Computed values

Crystal	Symmetry	System	Method	Softest optical mode frequency at q = 0 (negative if unstable) [cm^-1]
Ga3P2As	P3m1	on the lattice of In3P2As	GFN1-xTB (tight binding)	57.63